{"formula": "amorphous In-Ga-Zn oxide (In:Ga:Zn = 5:1:3)", "case": "O atom (bonded to 3 In and 1 Zn at 2.01 to 2.25 Å), defect-free, quenched sample 1", "xc": "r2SCAN", "remark": "such values missed their lab check; a learned potential made the glass; the sign means little, as η is near 1", "C_Q(¹⁷O) [MHz]": 1.84, "electric field gradient asymmetry parameter": 0.90}
{"formula": "InGaZnO4 (R3m) with Ge on 25% of the Zn sites (3.1×10²¹ cm⁻³)", "case": "crystal with Ga and Zn in separate layers, periodic array of neutral dopants, at the undoped r2SCAN lattice, no spin-orbit coupling", "xc": "LAK on r2SCAN geometries", "remark": "not checked against measurements", "zone-folding-corrected Fermi velocity ratio vF(doped)/vF(undoped band)": 1.07, "Bloch spectral weight of the unfolded band at the Fermi level EF [%]": 78, "proportion of the band's wavefunction weight on Ge sites at E = EF [%]": 8.5, "projection of the pristine host band onto the atom the dopant replaces, at the Fermi surface [%]": 2.0}
{"formula": "elementary step *AlCl + *H → *Al + *HCl over W(110)", "xc": "optB88-vdW//rev-vdW-DF2", "remark": "the same calculation in rev-vdW-DF2 missed its lab check", "activation energy Ea (reference: reactants adsorbed separately) [eV]": 2.29}
{"formula": "dissociation step SiCl3OH(a) → SiCl3(a) + OH(a) on the Si-terminated (10-11) slab of hexagonal MoSi2", "xc": "optB88-vdW//rev-vdW-DF2", "remark": "not checked against measurements", "reaction energy E_rxn, non-interacting separate adsorbates [eV]": -0.37}
{"formula": "amorphous InGaZnO4", "case": "18 O atoms (those within 4 Å of the defect) at an O vacancy holding one H (charge -1; as H on metal; the missing O was bonded to 3 In and 1 Zn; nearest metals Zn at 1.5 Å, Zn at 1.7 Å, Zn at 1.8 Å, Zn at 2.4 Å and Zn at 3.2 Å)", "xc": "r2SCAN", "remark": "not checked against measurements; a learned potential made the glass; metals trap two of the electrons, and in HSE06 such forms are almost never as stable as charge +1; includes a lasting rearrangement of the glass; without the cell's charged background, about 0.2 eV higher per unit of positive charge", "initial-state contribution to the mean oxygen 1s binding-energy shift from the same atoms in the absence of the defect [eV]": -0.03}
{"formula": "gaseous IrH2", "case": "name: iridium dihydride", "xc": "ωB97X-D3(BJ)", "ZPE correction [eV]": 0.340}
{"formula": "diamond cubic Si", "case": "lithium interstitial adjacent to an oxygen interstitial (Li_i–O_i), lowest-energy structure taken separately for each charge", "xc": "HSE06", "lowest of the three principal elastic dipole components, charge +1, Fermi level pinned to the VBM (positive = lattice dilation) [eV]": 5.9, "intermediate principal component of the defect elastic dipole in charge state +1, Fermi energy at the valence-band maximum, positive for a defect that expands the host [eV]": 6.2, "P1 in the +1 charge state for EF = Ev (elastic dipole principal values ordered P1 ≥ P2 ≥ P3, positive for dilatation of the crystal) [eV]": 20.0}
{"formula": "gaseous SiHClI2", "case": "name: chlorodiiodosilane", "xc": "PBE0-D3(BJ)//ωB97X-D3(BJ)", "ionisation energy (vertical) [eV]": 9.42}
{"formula": "the reaction Mo((CH3)3CN)* → Mo* + (CH3)3CN* on Mo(111)", "xc": "RPBE//rev-vdW-DF2", "Ea from the adsorbed reactant [eV]": 0.95}
{"formula": "(0001) face of beta-Si3N4 carrying 6.0 NH2 sites and 6.0 NH sites per nm²", "case": "band of the C-C stretch of CH bonded to two C and Hf (mixed with the bend of CH bonded to two C and Hf; the 2nd highest in wavenumber of 3 such; 6 modes per cell) at the reacting site after the step N-H* + Hf(MeCp)2Me(OMe) → N-Hf(MeCp)2(OMe)* + CH4, 1.5 nm² supercell", "xc": "r2SCAN+rVV10", "remark": "not checked against measurements; the product may have lower forms", "IR intensity per cell with the field normal to the surface [km/mol]": 2.5}
{"formula": "BuPO3H2 adsorbed on Ru(0001), with a quarter layer of O in hcp hollows (2×2)", "case": "molecular adsorbate, areal density 0.57 nm⁻²", "xc": "rev-vdW-DF2", "length of the shortest adsorbate-to-surface O-Ru bond [Å]": 2.09}
{"formula": "monoclinic (P21/c) HfO2 with B on 12.5% of the cation sites and compensating vacancies on 3.12% of the O sites", "case": "stress-free, one quasi-random Hf28B4O62 cell", "xc": "r2SCAN", "remark": "not checked against measurements", "E − E_Pca2_1 [meV per formula unit]": -75.8}
{"formula": "α-quartz SiO2", "case": "substitutional nitrogen on the oxygen site (N_O), lowest-energy structure taken separately for each charge", "xc": "HSE06", "remark": "not checked against measurements", "relaxation volume for q = +1, EF at the VBM [Å³]": 3.4, "ΔV_rel (q = +1, EF = EC) [Å³]": 20.2}
{"formula": "Σ19 (532)[-111] symmetric tilt grain boundary in CsCl-type NiAl", "xc": "r2SCAN + Landauer transport", "remark": "this method missed its lab check on pure metals' clean boundaries; may depend on the cell's size", "Sharvin-corrected specific resistance [fΩ m²]": 0.512, "average probability of electron reflection [%]": 34.9, "Landauer–Büttiker conductance per unit area [×10¹⁵ S/m²]": 0.6817}
{"formula": "trisilylamine adsorbed on bare θ-TaN(0001), ending in Ta", "case": "molecular adsorbate, areal density 1.12 nm⁻²", "xc": "r2SCAN+rVV10", "remark": "the surface is metastable, as it has a lower form; at best metastable, as a reacted form is lower in r2SCAN+rVV10", "Bader net charge on the adsorbed molecule or its fragments [e]": -2.40, "adsorbate-induced work-function shift, Δφ [eV]": -0.33}
{"formula": "gas-phase AsH3 elimination from TiCl4(AsH3)⁻ yielding TiCl4⁻", "xc": "ωB97M-V//ωB97X-D3(BJ)", "remark": "not checked against measurements; far from the other functionals", "energy of dissociation at 0 K [eV]": 0.03}